Calculated properties

- (100) surface of β-ZrF4 with one ZrF4 unit added, added Zr atom (originally bonded to 6 F) carrying 1 I (the surface has 1 F fewer), 1.54 nm² slab cell: r2SCAN+rVV10 Bader charge of the Zr atom 2.77 e, outward movement of the Zr atom 0.25 Å, shortest surface bond of the Zr atom 2.07 Å, number of bonds still linking the Zr atom to the surface 3
- (100)-oriented Si slab with a 2×1 reconstruction and every dimer atom singly terminated by H, one impact of a neutral 50 eV Ar atom, θ = 75°, impact parameters 1.98 Å to H at 1.4 Å above the top and 1.01 Å to H at 1.4 Å above the top, T = 0 K, depth z positive into the slab from the highest host atom, z < 0 above it: r2SCAN molecular dynamics (remark: one trajectory, not a mean) change in potential energy ΔU at t = 26 fs 0.34 eV, change in potential energy ΔU at t = 30.2 fs 1.08 eV, change in potential energy ΔU at t = 36.2 fs 2.49 eV, change in potential energy ΔU at t = 74.1 fs 6.52 eV, change in potential energy ΔU at t = 125.2 fs 6.97 eV, change in potential energy ΔU at t = 176 fs 11.73 eV
- amorphous In-Ga-Zn oxide (In:Ga:Zn = 5:1:6), O atom (of a hydroxyl; neighbours Zn at 2.01 Å (which has 4 O), Zn at 2.08 Å (4 O), Zn at 2.14 Å (5 O); H at 0.974 Å; 0.97 Å from the defect) at interstitial H (charge +1; as a hydroxyl; nearest metals Zn at 2.5 Å, Zn at 2.5 Å, Zn at 2.5 Å, Zn at 2.6 Å and Zn at 2.8 Å): r²SCAN (remark: such values missed their lab check; a learned potential made the glass; includes a lasting rearrangement of the glass) nuclear quadrupole coupling constant C_Q of ¹⁷O -5.52 MHz, quadrupolar asymmetry parameter η_Q 0.17
- CoSi2 film grown by thermal ALD from sequential Co2(CO)8 and Si3H8 exposures, in that order, on Co/Si-terminated CoSi2(110), doses: 10 Pa for 2 s then 100 Pa for 10 s, with 5 s purges: a mean-field microkinetic model on rev-vdW-DF2 (worse than guessing on published processes) (remark: this model missed its lab check; growth from the precursor alone may be false; the model has no sink for the precursor's carbon, so any that stays limits growth; self-limited growth, with solid C favoured; the amount may depend on the film's assumed reach) net Co loading per cycle at T = 100 °C 26 atoms/nm², net Si loading per cycle at T = 100 °C 52 atoms/nm²
- SiH3Cl* → SiH2Cl* + H* on Co/Si-terminated CoSi(100) with 0.6 iPr-dad per nm², 1.56 nm² cell, iPr-dad: 1,4-diisopropyl-1,4-diazabutadiene: rev-vdW-DF2 (remark: this method missed its lab check on clean surfaces' barriers; it may split as it lands) intrinsic activation energy of the surface step, from the adsorbed reactant 0.33 eV
- Ni3Si (Pm-3m, #221), Ti solute, Δμ_i ≤ 0 and vacancy E_f ≥ 0 as the only bounds on the rich limits, no limits from other compounds: r²SCAN (remark: not checked against measurements) activation energy for interstitial diffusion at equilibrium under Ni-rich conditions, referenced to the most stable site 6.31 eV, activation energy for interstitial diffusion at equilibrium under Si-rich conditions, referenced to the most stable site 5.38 eV
- missing oxygen atom in amorphous In-Ga-Zn oxide with In, Ga and Zn in the atomic ratio 2:1:1, 171-atom model no. 1: HSE06 + transition-state theory with r2SCAN prefactors (remark: a learned potential made the glass; not checked against measurements; corrected for the glass's own relaxation) log10 of the diffusion prefactor in cm²/s (charge +2, 100 to 400 °C) -0.7
- polar orthorhombic (Pca21) Hf0.5Zr0.5O2 with Gd on 12.5% of the cation sites and compensating vacancies on 3.12% of the O sites, (111) film at +2% biaxial strain, one quasi-random Hf14Zr14Gd4O62 cell, lowest unconstrained path found for polarization reversal in 32 formula units: HSE06 on r2SCAN+rVV10 geometries (remark: not checked against measurements; the polar phase is strongly distorted) ferroelectric switching energy barrier 53.8 meV per formula unit
- elementary reaction in which adsorbed [CH3][N]1[Si]2[N]([CH3])[C]12[CH3] forms adsorbed cyclo[C(CH3)(NCH3)N(CH3)Si] on Ni(111): rev-vdW-DF2 (remark: not checked against measurements; a bond is so stretched that an adsorbate may be little more than its pieces) reaction energy with each species adsorbed separately 0.74 eV
- Pt2Si (I4/mmm, #139): r²SCAN (remark: not checked against measurements) bulk ballistic conductance per unit area along [010] at room temperature 0.497 ×10¹⁵ S/m²
- amorphous SiO2 with a monoclinic HfO2(001) overlayer, O atom (bonded to 2 Si at 1.62 to 1.65 Å with an angle of 109°; 5.3 Å from the defect's centre; 2.0 Å into the amorphous SiO2 from the interface) at an O vacancy (charge 0; 6.2 Å into the amorphous SiO2 from the interface) in a stack: PBEsol ΔSCF on HSE06 geometries (remark: atoms' shifts narrowly missed their lab check; one small model of the interface) O 1s core-level shift relative to the same atom in the defect-free structure -0.02 eV, contribution of initial-state effects to the oxygen 1s XPS shift compared with the same atom without the defect -0.02 eV, final-state component of the O 1s CLS vs. the same atom in the defect-free cell 0.00 eV
- clean Ta(110) single-crystal surface, ordered monolayer of the sulfonic acid C4H10O3S (R-SO3H → RSO3* + ½ H2, R = butyl), surface density 4.35 molecules per nm², 1 in each cell: rev-vdW-DF2 (remark: this kind of calculation missed its lab check) monolayer thickness (top atom of the uncoated surface to top atom of the molecules, excluding H) 7.2 Å